## AlFI adsorbed on Al/Ir-terminated IrAl(110)
rev-vdW-DF2 results
remark: some starts fell apart, so it may be short-lived
shortest bond from adsorbate Al to surface Ir: 2.35 Å
shortest bond from adsorbate Al to surface Al: 3.08 Å
shortest bond from adsorbate I to surface Ir: 2.77 Å
Al-F bond length within the adsorbate: 1.66 Å
Al-I bond length within the adsorbate: 2.80 Å